Computed values

clean Cu(111) surface, reaction Hf(OiPr)4 → C12H27HfO4* + H* (by C-H scission; Hf(OiPr)4 = tetraisopropoxohafnium) at a full inhibitor layer of acetic acid (bound by AcOH → C2H3O2* + ½ H2; 6.7 per nm²), less one molecule per cell,, 1.48 nm² cell, gas at 10 Pa by transition-state theory on optB88-vdW//r2SCAN+rVV10 (remark: not checked against measurements; assumes that the H is carried off; the inhibitors move aside, over an unknown barrier; with estimated vibrations) => log10 of the net rate per site in s⁻¹, ignoring competing reactions (150 °C) 0.6, log10 of the net rate per site in s⁻¹, ignoring competing reactions (250 °C) -0.2, log10 of the net rate per site in s⁻¹, ignoring competing reactions (350 °C) -0.7
clean W(110) surface, reaction HfCp2Cl2 → C10H9Cl2Hf* + H* (by C-H scission; HfCp2Cl2 = dichlorobis(cyclopentadienyl)hafnium) at a full inhibitor layer of aniline (bound by aniline → C6H6N* + ½ H2; 2.7 per nm²), 1.48 nm² cell by r2SCAN+rVV10 => reacting C-H distance at the transition state 1.60 Å, reacting H-W distance at the transition state 1.78 Å, reacting C-W distance at the transition state 2.31 Å
bare TiN(100), reaction C4H10N* → C4H9N + H* at a full inhibitor layer of butylamine (bound by BuNH2 → C4H10N* + ½ H2; 5.6 per nm²), 1.78 nm² cell by transition-state theory on rev-vdW-DF2//r2SCAN+rVV10 (remark: r2SCAN+rVV10 missed its lab check on layers' densities and losses) => log10 of the net rate per site in s⁻¹, ignoring competing reactions (150 °C) -5.1, log10 of the net rate per site in s⁻¹, ignoring competing reactions (250 °C) -0.6, log10 of the net rate per site in s⁻¹, ignoring competing reactions (350 °C) 2.5, log10 of the net rate per site in s⁻¹, ignoring competing reactions (450 °C) 4.7
amorphous SiO2 with 4.1 Si-CH3 per nm², reaction Mo(PhEt)2 → Mo(PhEt)* + PhEt (Mo(PhEt)2 = bis(ethylbenzene)molybdenum), 1.45 nm² cell, gas at 10 Pa by transition-state theory on rev-vdW-DF2//r2SCAN+rVV10 (remark: this method missed its lab check on sticking probabilities; a higher saddle may lie on the way; a lower path may exist; an unconfirmed saddle; from a constrained structure, not a true saddle; may include the release of crowding strain; one patch of a glass that a learned potential made; the slab may have a lower form) => Arrhenius activation energy of the reaction from the adsorbed state (250 °C) 1.63 eV, log10 of the rate constant of the reaction from the adsorbed state in s⁻¹ (250 °C) -2.0, log10 of the reaction probability per collision (250 °C) -21.0
bare noncrystalline HfO2, tricarbonyl(trimethylenemethane)ruthenium adsorbed on a full inhibitor layer of aniline (bound by aniline → C6H6N* + H*; 1.7 per nm²), 1.19 nm² cell by r2SCAN+rVV10 (remark: not checked against measurements; one patch of a glass that a learned potential made) => molecular adsorption energy (negative if bound) -0.77 eV
bare Ru(0001), reaction Ru(acac)3 → C15H20O6Ru* + H* (by C-H scission; Ru(acac)3 = tris(acetylacetonato)ruthenium) at a full inhibitor layer of (dimethylamino)trimethylsilane (bound by SiMe3(NMe2) → SiC5H14N* + ½ H2; 1.9 per nm²), 1.57 nm² cell by r2SCAN+rVV10 (remark: an unconfirmed saddle; the inhibitors move aside, over an unknown barrier) => Bader charge of the reacting Ru atom at the transition state 0.07 e, Bader charge of the reacting C atom at the transition state -0.19 e, Bader charge of the reacting H atom at the transition state -0.07 e